Computed values

formula & space group & case & functional & remark & result \\
\hline
PdPt$_{5}$Ge$_{2}$Si & Amm2, #38 & - & r²SCAN & - & formation energy -0.52 eV per atom \\
Al$_{4}$Co$_{2}$Ir & R-3m, #166 & (0001) face, film thickness 6.5 Å & HSE12s & doubtful: it includes the strain energy of another functional's geometry & surface energy 1.98 J/m² \\
TiLi$_{2}$TeO$_{6}$ & R3, #146 & - & r²SCAN & doubtful & mean electron effective mass 1.25 electron masses \\
LaPtGe2 & Cmcm & - & GGA-PBEsol & - & volume 20.7 Å³ per atom \\
Ir3Si & I4/mcm & Bi substituting for Si, 25% Bi & GGA-PBEsol & doubtful: the average over energy may be far from the value at the Fermi level itself, and can even change the other way & density of states within about 0.4 eV of the Fermi level 0.569 states/eV per atom \\
SnMnCa$_{2}$Se$_{4}$ & P2/m, #10 & - & LMBJ & - & calculated widest gap near the Fermi level 1.163 eV; calculated gap between filled and empty levels 1.163 eV \\
TaMoSi & P-62m & Mn substituting for Mo, 1 in 9 & r²SCAN-L & - & density of states within about 0.4 eV of the Fermi level 0.355 states/eV per atom \\
AlCr$_{8}$Ta$_{2}$Hf & P3m1, #156 & neutral Ta vacancy (VTa) (next to 3 Al, 12 Cr and 1 Ta), 36-atom supercell, referenced to the pure elements & HSE & doubtful: it includes the strain energy of another functional's geometry & formation energy 6.03 eV \\
AlB2-type uranium diboride & - & neutral interstitial O (O$_{\mathrm{i}}$), 36-atom host supercell & HSE12s & - & density of states within about 0.4 eV of the Fermi level 0.583 states/eV per atom \\
Hg$_{3}$MgSe$_{2}$Te$_{2}$ & Pmm2, #25 & Sb substituting for Se (SbSe) (next to 4 Hg), on 1 of 8 sublattice sites & r²SCAN+D4+SOC & doubtful: it includes the strain energy of another functional's geometry & substitution energy 1.12 eV \\
Heusler SnNi$_{2}$Nb & - & (110) face, film thickness 8.7 Å & LDA & doubtful: it includes the strain energy of another functional's geometry & surface energy 1.66 J/m² \\
GaBaGeH & P3m1, #156 & (11-20) face, film thickness 8.6 Å & r²SCAN+D3(BJ) & - & electron affinity 3.00 eV \\
Y3Ir2NiAl3 & P-62m & (10-10) surface, 12.0 Å film & GGA-PBEsol & - & surface energy 1.73 J/m² \\
InCu$_{4}$Mn & P6$_{3}$mc, #186 & neutral Cu antisite on the Mn site (CuMn), 36-atom host supercell & r²SCAN & - & mean outward shift of the defect site's first shell of neighbours -0.014 Å; largest shift of a host atom 0.075 Å \\
LaAgZn2 & Fm-3m & (110) surface, 7.2 Å film & r²SCAN & - & surface energy 0.88 J/m² \\
lead selenide & P6$_{3}$/mmc, #194 & (10-10) face, film thickness 14.6 Å & r²SCAN & - & mean distance to the nearest neighbour 2.953 Å; distance between the film's outermost nuclei 13.31 Å; shortest distance between two atoms 2.918 Å \\